Computed values

Crystal & Symmetry & Theory & Remark & Result \\
\hline
Gd$_{2}$Fe$_{3}$Si$_{5}$ & P4/mnc & r²SCAN & - & field gradient Vzz (Gd) 8.24 ×10²¹ V/m²; field gradient's asymmetry (Gd) 0.35; quadrupole coupling size (Gd) 253 MHz; highest NQR line (Gd) 129 MHz \\
Nb$_{4}$BC$_{2}$ & Cmcm & r²SCAN & - & plasma frequency 3.03 eV; rms Fermi velocity 3.58 ×10⁵ m/s; resistivity times mean free path 21.0 ×10⁻¹⁶ Ω m²; lowest plasma frequency 2.67 eV; highest plasma frequency 3.56 eV; resistivity times mean free path along best axis 17.1 ×10⁻¹⁶ Ω m² \\
CaGa$_{2}$O(BO$_{3}$)$_{2}$ & R32 & r²SCAN & - & electrons per atom (filled shells, Ga 4s) 0.5; band centre from the valence band top (filled shells, Ga 4s) -6.29 eV; electrons per atom (filled shells, Ga 4p) 0.8; band centre from the valence band top (filled shells, Ga 4p) -3.62 eV; electrons per atom (filled shells, B 2p) 1.0; band centre from the valence band top (filled shells, B 2p) -4.41 eV \\
Ba2Pd4AgGe3 & P-4m2 & r²SCAN & metallic, and in good metals electrons carry most of the heat & bulk over shear modulus 4.08; longitudinal sound speed 3.74 km/s; transverse sound speed 1.61 km/s; mean sound speed 1.82 km/s; Debye temperature 195 K; minimum lattice thermal conductivity 0.50 W/(m K) \\